Task: estimate the LDA+U result for VPbO2 (R-3m).
Answer: D(E) averaged from about 0.2 eV below to about 0.2 eV above EF 0.121 states/eV per atom, spin polarization ratio near the Fermi energy 27.94 % and highest spin magnetic moment among all atomic sites 1.842 Bohr magnetons